a-InGaZnO (In:Ga:Zn = 3:1:2), O atom (of those within 4 Å) whose 1s level changes most at interstitial H (charge -1) | LAK ΔSCF on r2SCAN geometries (remark: not checked against measurements; a learned potential made the glass; without the cell's charged background, about 0.2 eV higher per unit of positive charge; some sites aren't minima in HSE06; some sites include a lasting rearrangement of the glass; most sites probably have a lower form) | avg. ΔBE(O 1s) (22 sites, vs. mean O BE of the defect-free film) -0.27 eV | O 1s core-level binding energy shift relative to the O average in the defect-free film (minimum over 22 sites) -0.85 eV | E$_{b}$(O 1s, highest of 22 sites) − E$_{b}$(O 1s, defect-free film mean) 0.15 eV | chemical shift of the O 1s binding energy with respect to its average in the defect-free film, averaged over the 7 O atoms bound to 2 In and 1 Ga -0.15 eV | chemical shift of the O 1s binding energy with respect to its average in the defect-free film, averaged over the 4 O atoms bound to 2 In and 1 Zn -0.55 eV